Simulation summary

GGA-PBEsol run on Heusler MnNi2Sb (space group #225) finished: formation enthalpy = -0.1 eV per atom
linear response in r²SCAN run on GeRuSm (space group #129) finished: electron-phonon coupling constant λ = 0.47
r²SCAN run on GeSiTi (space group #43) finished: formation enthalpy = -0.4 eV per atom
r²SCAN run on Au3In4Rb(001) surface (space group #123) finished: specific surface energy = 0.4 J/m²
r²SCAN run on CSnTa2(0001) surface (space group #194) finished: work function Φ = 4.9 eV
B3LYP run on PoO2 (polonium dioxide) (space group #225) finished: theoretical smallest valence-to-conduction band separation at the same k-point = 4.42 eV, theoretical band gap including spin-orbit coupling = 2.32 eV, mass density = 9.69 g/cm³, energy relative to the most stable decomposition products = 119 meV atom⁻¹ [experimental value: density 8.96 g/cm³]
DD-r²SCANH run on protoenstatite (magnesium metasilicate) finished: theoretical energy band gap = 8.9 eV [experimental value: MgSiO3 (enstatite, Pbca): band gap 8.8 eV (300 K, normal-incidence specular reflectance)]
Boltzmann equation in r²SCAN+rVV10 run on ScTe4 (space group P4/mcc) (remark: without scattering by electrons; metallic, and in good metals electrons carry most of the heat; the lattice part leaves out scattering by electrons, so may be too high) finished: κe at room temperature (Wiedemann–Franz, r2SCAN) = 8.70 W m-1 K-1, r2SCAN+rVV10 anisotropy ratio (max/min) of the lattice thermal conductivity at room temperature = 1.28, lattice thermal conductivity along the least conductive direction at room temperature (dispersion-corrected r2SCAN) = 2.60 W m-1 K-1, average κL at room temperature (BTE, r2SCAN) = 2.84 W m-1 K-1